Mo2NiCrB2 (Pnc2)
functional: DFT-r2SCAN
ΔEf: -0.19 eV atom⁻¹

KHoS2 (R-3m)
functional: DFT-PBEsol
remark: not the ground state
ΔEf: -1.87 eV atom⁻¹